hydroxylated α-cristobalite SiO2(101) (single silanols, 4.9 OH/nm²), C atom (in a molecule with no bond to the surface; bonded to 3 H and C; one of 2 alike) of intact adsorbed iPrOH, coverage 0.61 per nm² by r2SCAN ΔSCF on r2SCAN+rVV10 geometries (remark: not checked against measurements) => core-level C 1s binding-energy shift (relative to C bonded to 3 H and C in gaseous iPrOH) 0.15 eV, initial-state part of the C 1s shift (relative to C bonded to 3 H and C in gaseous iPrOH) 0.80 eV, final-state (screening) part of the C 1s shift (relative to C bonded to 3 H and C in gaseous iPrOH) -0.65 eV